Simulation summary

Calculations on the reaction 1/2 S2(g) → S(surface) on initially clean Mo(100) after adsorption of 15.2 S atoms per nm² (0.79 nm² cell) with r2SCAN+rVV10 (remark: this method missed its lab check; a rebuilt layer, which a real surface needn't reach; r2SCAN+rVV10's magnetism here may be an artefact) yield a mean reaction energy (from zero up to this coverage) of -3.00 eV and a mean reaction energy (from 10.1 per nm² up to this coverage) of -1.51 eV. Calculations on the reaction HCl(g) → HCl(surface, split or whole) on HCl/In₂O₃(111) (bixbyite phase, coverage 3.4 nm⁻², clean starting surface) (1.78 nm² cell) with HSE06//r2SCAN+rVV10 (remark: not checked against measurements) yield a mean reaction energy (from zero up to this coverage) of -1.77 eV and a mean reaction energy (from 1.7 per nm² up to this coverage) of -1.22 eV. Calculations on the reaction H(surface) + 1/2 F2(g) → F(surface) + 1/2 H2(g) on Si₀.₅Ge₀.₅(100)-(2×1), initially with one H on each dimer atom, in which 0.8 H per nm² have been swapped for F (1.23 nm² cell) with HSE06//r2SCAN+rVV10 (remark: r2SCAN+rVV10 missed its lab check on metals; one random arrangement of the alloy) yield a mean reaction energy (from zero up to this coverage) of -3.75 eV. With rev-vdW-DF2//r2SCAN+rVV10, we obtain for the reaction S(g) → S(surface) on initially clean Cu(110) after adsorption of 1.4 S atoms per nm² (0.72 nm² cell) (remark: r2SCAN+rVV10 missed its lab check) a mean reaction energy (from zero up to this coverage) of -4.91 eV. Calculations on the reaction HCl(g) → Cl(surface) + 1/2 H2(g) on initially bare Ag(100), after adsorbing 6.0 Cl per nm² (1.33 nm² cell) with RPBE//r2SCAN+rVV10 (remark: r2SCAN+rVV10 missed its lab check) yield a mean reaction energy (from zero up to this coverage) of -0.42 eV. Calculations on the reaction HF(g) → HF(surface, split or whole) on NH₂/NH₃-terminated AlN(0001) (3:1, one ligand on every top Al) after HF adsorption at 4.0 nm⁻² (1.00 nm² cell) with r2SCAN+rVV10 (remark: not checked against measurements; the polar slab has an unscreened field) yield a mean reaction energy (from zero up to this coverage) of -1.79 eV and a mean reaction energy (from 2.0 per nm² up to this coverage) of -1.93 eV. Calculations on the reaction HCl(g) → Cl(surface) + 1/2 H2(g) on initially bare Ni(111), after adsorbing 6.4 Cl per nm² (0.62 nm² cell) with RPBE//r2SCAN+rVV10 (remark: r2SCAN+rVV10 missed its lab check; its electronic state is in doubt) yield a mean reaction energy (from zero up to this coverage) of -0.76 eV. Calculations on the reaction HCl(g) → Cl(surface) + 1/2 H2(g) on initially clean Al(111) after adsorption of 4.8 Cl atoms per nm² (0.83 nm² cell) with rev-vdW-DF2//r2SCAN+rVV10 (remark: r2SCAN+rVV10 missed its lab check; a rebuilt layer, which a real surface needn't reach) yield a mean reaction energy (from zero up to this coverage) of -1.31 eV. With RPBE//r2SCAN+rVV10, we obtain for the reaction HCl(g) → Cl(surface) + 1/2 H2(g) on initially clean Ru(0001) after adsorption of 15.9 Cl atoms per nm² (0.76 nm² cell) (remark: r2SCAN+rVV10 missed its lab check; a rebuilt layer, which a real surface needn't reach) a mean reaction energy (from zero up to this coverage) of 0.03 eV. With rev-vdW-DF2//r2SCAN+rVV10, we obtain for the reaction O(surface) + 2 HBr(g) → 2 Br(surface) + H2O(g) on initially bare monoclinic HfO2(-111), after replacing 6.9 O per nm² by 2 Br each (1.31 nm² cell) (remark: not checked against measurements; a rebuilt layer, which a real surface needn't reach) a mean reaction energy (from zero up to this coverage) of -0.48 eV and a mean reaction energy (from 5.3 per nm² up to this coverage) of 0.53 eV. Calculations on the reaction HCl(g) → HCl(surface, split or whole) on HCl/Ge(100) at a coverage of 0.8 HCl per nm², starting from the clean p(2×2) buckled-dimer surface (1.28 nm² cell) with HSE06//r2SCAN+rVV10 (remark: r2SCAN+rVV10 missed its lab check on metals) yield a mean reaction energy (from zero up to this coverage) of -1.74 eV. With rev-vdW-DF2//r2SCAN+rVV10, we obtain for the reaction HBr(g) → HBr(surface, split or whole) on clean (100) surface of MgO following HBr adsorption to a coverage of 11.4 molecules/nm² (1.41 nm² cell) (remark: not checked against measurements; a rebuilt layer, which a real surface needn't reach) a mean reaction energy (from zero up to this coverage) of -0.96 eV and a mean reaction energy (from 8.5 per nm² up to this coverage) of -0.41 eV. Calculations on the reaction O(surface) + 2 HF(g) → 2 F(surface) + H2O(g) on reconstructed, F-bearing fluorinated wurtzite ZnO(101̄0) after substitution of F for O (4.5 O sites per nm², 2 F per site) (1.34 nm² cell) with rev-vdW-DF2//r2SCAN+rVV10 (remark: not checked against measurements; a rebuilt layer, which a real surface needn't reach) yield a mean reaction energy (from zero up to this coverage) of -1.07 eV and a mean reaction energy (from 3.0 per nm² up to this coverage) of -0.85 eV. Calculations on the reaction H(g) → H(surface) on initially bare amorphous InGaZnO4, after adsorbing 3.4 H per nm² (1.16 nm² cell) with RPBE//r2SCAN+rVV10 (remark: not checked against measurements; a rebuilt layer, which a real surface needn't reach; one patch of a glass that a learned potential made) yield a mean reaction energy (from zero up to this coverage) of -2.99 eV. Calculations on the reaction O(surface) + 2 HF(g) → 2 F(surface) + H2O(g) on restructured bare (010)-oriented beta-Ga₂O₃ surface after exchanging 2.9 × 10¹⁴ O atoms/cm² for 2 F apiece (1.37 nm² cell) with RPA@PBEsol//r2SCAN+rVV10 (remark: not checked against measurements; a rebuilt layer, which a real surface needn't reach) yield a mean reaction energy (from zero up to this coverage) of -2.15 eV. Calculations on the reaction OH(surface) + HF(g) → F(surface) + H2O(g) on rearranged variant of OH/a-Al₂O₃ after 0.9 F-for-OH substitutions per nm² (1.11 nm² cell) with HSE06//r2SCAN+rVV10 (remark: not checked against measurements; one patch of a glass that a learned potential made) yield a mean reaction energy (from zero up to this coverage) of -0.61 eV. Calculations on the reaction F(g) → F(surface) on initially clean W(110) after adsorption of 7.1 F atoms per nm² (0.85 nm² cell) with rev-vdW-DF2//r2SCAN+rVV10 (remark: r2SCAN+rVV10 missed its lab check) yield a mean reaction energy (from zero up to this coverage) of -5.14 eV. Calculations on the reaction 1/2 S2(g) → S(surface) on initially bare Ir(111), after adsorbing 5.2 S per nm² (0.76 nm² cell) with rev-vdW-DF2//r2SCAN+rVV10 (remark: r2SCAN+rVV10 missed its lab check) yield a mean reaction energy (from zero up to this coverage) of -3.00 eV and a mean reaction energy (from 3.9 per nm² up to this coverage) of -2.91 eV. With rev-vdW-DF2//r2SCAN+rVV10, we obtain for the reaction Br(g) → Br(surface) on initially bare Au(100), after adsorbing 11.9 Br per nm² (1.34 nm² cell) (remark: r2SCAN+rVV10 missed its lab check; a rebuilt layer, which a real surface needn't reach) a mean reaction energy (from zero up to this coverage) of -1.99 eV. Calculations on the reaction HI(g) → I(surface) + 1/2 H2(g) on initially clean Pt(111) after adsorption of 11.2 I atoms per nm² (0.80 nm² cell) with rev-vdW-DF2//r2SCAN+rVV10 (remark: r2SCAN+rVV10 missed its lab check; a rebuilt layer, which a real surface needn't reach; r2SCAN+rVV10's magnetism here may be an artefact) yield a mean reaction energy (from zero up to this coverage) of -0.94 eV. Calculations on the reaction HBr(g) → HBr(surface, split or whole) on initially clean, siloxane-terminated α-quartz SiO₂(0001) surface after adsorption of 2.8 HBr molecules per nm² (1.44 nm² cell) with RPBE//r2SCAN+rVV10 (remark: not checked against measurements; a rebuilt layer, which a real surface needn't reach) yield a mean reaction energy (from zero up to this coverage) of -0.41 eV and a mean reaction energy (from 1.4 per nm² up to this coverage) of -0.24 eV. Calculations on the reaction HF(g) → F(surface) + 1/2 H2(g) on F-covered Si(100) at 10.2 F atoms/nm², starting from the clean p(2×2) buckled-dimer surface (1.18 nm² cell) with rev-vdW-DF2//r2SCAN+rVV10 (remark: r2SCAN+rVV10 missed its lab check on metals; a rebuilt layer, which a real surface needn't reach) yield a mean reaction energy (from zero up to this coverage) of -1.69 eV. Calculations on the reaction HCl(g) → HCl(surface, split or whole) on initially bare rutile SnO2(110), after adsorbing 0.8 HCl per nm² (1.29 nm² cell) with r2SCAN+rVV10 (remark: not checked against measurements; sensitive to the slab's thickness) yield a mean reaction energy (from zero up to this coverage) of -2.47 eV. With rev-vdW-DF2//r2SCAN+rVV10, we obtain for the reaction 1/2 F2(g) → F(surface) on monolayer MoS2, after adsorbing 2.9 F per nm² (1.40 nm² cell) (remark: not checked against measurements; a rebuilt layer, which a real surface needn't reach; its electronic state is in doubt) a mean reaction energy (from zero up to this coverage) of -1.27 eV and a mean reaction energy (from 1.4 per nm² up to this coverage) of -1.67 eV.